Calculated properties

Crystal; Space group; Case; Theory; Remark; Result
AlN(0001)-2x2 (clean, with Al adatoms); -; "reaction NH2N(CH3)2(g) → NH2* + N(CH3)2* (dissociative adsorption; NH2 goes to the Al rest atom and N(CH3)2 to the Al adatom) at an adatom and the nearest rest atom (bare Al and bare Al), cell area 1.00 nm²"; r2SCAN+rVV10; its k-points omit Γ, so the gap may be too wide; "highest occupied level of the slab (before the step, relative to vacuum) -4.51 eV; lowest unoccupied level of the slab (before the step, relative to vacuum) -3.00 eV"
layered hexagonal AlN doped with 8.33 cat% Y, held flat; -; film constrained in plane to the (0001) net of the wurtzite phase, equibiaxial strain +1%, alloy modeled by one Al44Y4N48 SQS; DFT-LDA; not checked against measurements; energy relative to the wurtzite film 302.1 meV per formula unit
silicon carbide; F-43m; titanium on the silicon sublattice at the Si-core Lomer dislocation, Burgers vector 1/2⟨110⟩, line along ⟨110⟩, glide plane (001), core structure: 5/7 ring, one defect per 12.3 Å of line; dielectric-dependent r2SCAN hybrid on r2SCAN geometries; "the same calculation in r2SCAN missed its lab check in Si; the crystal between the cell's cores is strongly sheared"; binding energy to the dislocation (positive if they attract, charge 0) 1.28 eV
oxidation of the Si-Si bond in the silicon cluster model Si(SiH3)F2-SiH3 by H2O2 in aqueous solution; -; 4 extra explicit H2O, [etchant] = 1 M, multistep oxidation pathway; ωB97M-V/SMD//B3LYP-D4; this method missed its lab check; "gas-phase electronic part of the Gibbs energy barrier at 25 °C 8.7 kJ/mol; continuum solvation part of the Gibbs energy barrier at 25 °C -2.2 kJ/mol; zero-point part of the Gibbs energy barrier at 25 °C -0.4 kJ/mol; thermal enthalpy part of the Gibbs energy barrier at 25 °C -0.7 kJ/mol; entropic (-TΔS) part of the Gibbs energy barrier at 25 °C 53.5 kJ/mol"
2×1-reconstructed silicon (100) surface with each dimer capped by one OH and one H, every OH at the same end along the row; -; "reaction O-H* + O-SiH(NMe2)2* → (O)2SiH(NMe2)* + HNMe2 (later ligand exchange; following O-H* + SiH(NMe2)3 → O-SiH(NMe2)2* + HNMe2; the grafted Si is bonded to one O of the surface), cell area 1.18 nm²"; r2SCAN+rVV10; may be largely strain; zero-point correction to the reaction energy (to the separated products) -0.02 eV
o-hafnia; Pca2_1; complex formed by Si incorporated on the Hf sublattice and Ti incorporated on the Hf sublattice, minimum-energy configuration at every charge state; HSE06 hybrid DFT; "the supercell may bias an open shell's anisotropy; not checked against measurements"; "slope of the formation energy with tensile biaxial strain in the (001) plane (charge -1, Fermi level at the valence band top) 28 meV/%; slope of the formation energy with tensile strain under uniaxial stress along [100] (charge -1, Fermi level at the valence band top) -72 meV/%"
α-quartz SiO2(10-10) with 7.6 vicinal silanols per nm²; -; In atom (bonded to 3 C, and to O of the surface) of intact adsorbed InMe3, areal coverage of 0.76 per square nanometer; PBEsol ΔSCF on r2SCAN+rVV10 geometries; "its lab check passed, but had no case like this; its calibration, in a metal, may not carry over"; core-level In 3d5/2 binding energy (from the vacuum level of the adsorbate-free surface, calibrated to one measured line) 449.52 eV
molybdenum disilicide; I4/mmm; Pd incorporated on the Si sublattice; PBEsol on r2SCAN geometries; "not checked against measurements; may not be converged with the cell's size"; solution energy (against bulk Pd and bulk Si) 2.19 eV
reaction Pt(CH3)2(cod)* + O* → Pt(CH3)2* + cyclo[CH(O)CH2CH2CHCHCH2CH2CH]* on Pt(111); -; cod: 1,5-cyclooctadiene; harmonic transition-state theory on optB88-vdW//rev-vdW-DF2; "the same calculation in rev-vdW-DF2 missed its lab check on barriers; only an estimate, as no saddle converged"; "log10 of the forward rate constant in s⁻¹ (200 °C, per site at unit coverages) 0.1; log10 of the forward rate constant in s⁻¹ (300 °C, per site at unit coverages) 2.8; log10 of the forward rate constant in s⁻¹ (400 °C, per site at unit coverages) 4.7; log10 of the backward rate constant in s⁻¹ (300 °C, per site at unit coverages) -0.7"
dissociation of adsorbed Al(CH3CH(CH2)CH3)Cl into adsorbed Al(CH3CH(CH2)CH3) and adsorbed Cl on the Al-terminated Ni2Al3(10-11) surface; -; -; RPBE//rev-vdW-DF2; the top lies below the separated reactants or products; activation barrier from the adsorbed reactant -0.04 eV
Ge DB with Ge_2O backbonding near the GeO2/Ge(001) interface; -; 0.9 Å into the Ge from interface 1, total charge 0, reaction: Ge-H + NH3 → Ge-NH2 + H2; HISS + transition-state theory with a kT/h prefactor; "one path at one site in one model; the bonds that change differ from those named; an end point may not be fully relaxed; may include a change elsewhere in the stack; more than one step, with one saddle converged; the path dips below its start; not checked against measurements"; "log10 of the zero-point-corrected forward rate per second (at 125 °C) -5.5; log10 of the zero-point-corrected forward rate per second (at 400 °C) 2.2"
B1 magnesium oxide; -; O vacancy defect, net magnetization 0 μB (q = +2), 1 μB (q = +1); r2SCAN meta-GGA; such energies were too low in their lab check; "vertical emission energy if radiative (electron capture at charge +2) 2.70 eV; vertical photoionization energy (electron release from charge +1) 5.10 eV; vertical emission energy if radiative (hole capture at charge +1) 0.59 eV; vertical photoionization energy (hole release from charge +2) 2.99 eV"